tetragonal LaRh2Si2 (I4/mmm)
functional: r²SCAN
volume per atom: 17.6 Å3/atom

tetragonal Co2PtPd (P4/mmm), AFM stacking of FM (100) layers
functional: DFT-LDA
volume per atom: 12.4 Å3/atom